First-principles data

Li₂La₅Y₃Si₆O₂₆ (P3) was studied in r²SCAN, where its shear modulus equals 41 GPa and its E equals 109 GPa.
Within HSE06, Ta₂Cd₄O₉ (Cc) is found to have a computed minimum direct energy gap of 3.89 eV and a bandgap calculated with spin–orbit coupling (SOC) of 3.86 eV.